First-principles data

r²SCAN run on ThPtGa (P-62m) finished: magnetization M = 0.0 μB/atom
GGA-PBEsol run on Nb2TcOs (Fm-3m) finished: square-wire resistivity ρ (w = 8 nm, T = 300 K) = 40.0 μΩ·cm
PBEsol, for the best-conducting or the mean polarisation run on Ba5Mg30P7 (P4/mmm), wavelength: 532, thickness: 10 finished: lowest plasmon energy (best-conducting or mean polarization) = 11.13 eV
r²SCAN, of the electrons alone, at long wavelengths run on ZnV2O6 (Pm) finished: refractive index n = 2.058, birefringence = 0.270
r²SCAN run on BaGe5 (Imma) finished: calculated bandgap = 0.0 eV
r²SCAN+rVV10 run on KLaRhH6 (Pmmm) finished: mean atomic volume = 12 A^3/atom
r²SCAN run on LiGaF3 (P-31m), temperature: 300 finished: max. principal κ_L (300 K, BTE, r2SCAN) = 4.06 W/m·K, minimum principal component of κ_ph(300 K) from the BTE at the r²SCAN level = 3.99 W/m·K, max/min LTC anisotropy at 300 K (DFT-r2SCAN + BTE) = 1.02, average LTC at 300 K excluding isotope scattering, from r2SCAN Boltzmann transport calculations = 4.02 W/m·K, mean relative phonon linewidth at 300 K (BTE, r2SCAN) = 5.1 %, off-diagonal fraction κ_OD/κ_L at 300 K (BTE, r2SCAN) = 7 %
r²SCAN run on Rb2PtH3Br3 (P31m) finished: E_form = -1.0 eV/atom
r²SCAN run on ThSe2 (Pnma) finished: ion-clamped dielectric constant = 9.88
r²SCAN run on PdV2O6 (P-1) finished: mean atomic volume = 11 A^3/atom
r²SCAN+rVV10 run on full-Heusler Ru2TaGa finished: mean atomic volume = 14 A^3/atom
r²SCAN+rVV10 run on CaZr(BO3)2 (R-3c) finished: E_form = -3.2 eV/atom
r²SCAN+rVV10 run on Y3RuI3 (P2_1/m) finished: mean atomic volume = 32 A^3/atom
a calculation of effective masses (r²SCAN on HSE06+D3's structure, without spin-orbit coupling) run on HfSe3 (P2_1/m) finished: absolute VBM offset between spin channels = 0.00 eV
r²SCAN run on Pt2NiSi (I4/mcm) finished: calculated bandgap = 0.0 eV
r²SCAN run on Cs2PtP2 (Cmcm) finished: bulk modulus = 21 GPa, shear modulus = 10 GPa, Young's modulus (Y) = 25 GPa
GGA-PBEsol run on Sr2CaCd2 (I4/mmm) finished: E_form = -0.3 eV/atom
r²SCAN run on β-BBO (BaB2O4) finished: magnetization M = 0.0 μB/atom
GGA-PBEsol run on AuTlPb (F-43m) finished: calculated bandgap = 0.0 eV
r²SCAN run on cubic Laves phase ZrFe2 finished: crystal density = 7.53 g/cm3, decomposition energy ΔE_d (compound minus competing phases) = -86 meV per atom, cohesive energy = 5.21 eV/atom, density of states at the Fermi level = 0.60 per eV per atom; vs experiment: density = 7.7 g/cm³
r²SCAN run on Pa2Co (I4/mcm) finished: mean atomic volume = 20 A^3/atom
PBEsol, harmonic run on rutile NiF2 finished: lowest zone-centre optic phonon wavenumber calculated with PBEsol (negative when imaginary) = 69 cm^-1, PBEsol wavenumber of the highest mode at q = 0 with no LO-TO correction = 490 cm^-1, lowest phonon frequency at cell-doubling q-points (PBEsol, negative if imaginary) = 95 cm^-1, largest imaginary phonon frequency from PBEsol (shown as negative, 0 if none) = 0 cm^-1, ω_max (PBEsol phonons) = 500 cm^-1, ⟨ω_ph⟩ from PBEsol = 282 cm^-1
r²SCAN+rVV10 run on KPH2S4 (Fdd2) finished: crystal density = 1.89 g/cm3, cohesive energy = 3.22 eV/atom
r²SCAN+rVV10 run on CrTi2Te4 (C2/m) finished: mean atomic volume = 25 A^3/atom
r²SCANh run on Nd2Zn3P4 (P63/mmc) finished: mean atomic volume = 21 A^3/atom
an independent-particle absorption spectrum (r²SCAN+rVV10, shifted to HSE06's gap) run on K4CdP2 (R-3m) (remark: by direct transitions alone, 0.69 eV above the indirect gap) finished: threshold energy hν for an absorption coefficient of 1 per micron = 2.22 eV
isotropic Eliashberg theory in PBEsol run on SrCu (P6_3/mmc) finished: superconducting transition temperature from isotropic Eliashberg theory = 0.0 K
r²SCAN+rVV10 run on Ti2CF2 (R-3m) finished: −ε_1/ε_2 at 633 nm = 0.00, optical reflectance for 633 nm light = 33 %, reflectance difference between polarizations at 633 nm = 4 points
r²SCAN run on Li2Ag (Pnma) finished: crystal density = 4.13 g/cm3, cohesive energy = 2.14 eV/atom, density of states at the Fermi level = 0.359 per eV per atom
HSE run on ScOF (Imma) finished: calculated bandgap = 6.0 eV
r²SCAN run on Lu2N (R-3m) finished: mean atomic volume = 19 A^3/atom
PBEsol with the coupling to phonons run on CaHf2TaHg2 (P4/mmm) finished: Sommerfeld constant γ = 17.64 mJ/(mol K²)